{"compound": "trigonal ordered Al0.25Ga0.75N", "space_group": "P3m1, trigonal", "method": "r²SCAN", "remark": "doubtful: it includes the strain energy of another functional's geometry", "ΔE_mix vs. P63mc AlN and P63mc GaN [meV/atom]": 7.032}